Calculated properties

H-terminated Si(110) (except at the reaction site), reaction Si3H8(g) → Si3H7* + H* (dissociative adsorption) at two bonded surface atoms (bare Si and bare Si), 1.25 nm² cell | r2SCAN+rVV10 | length of the new Si-Si bond in the product 2.36 Å | length of the newly formed H–Si bond in the product 1.49 Å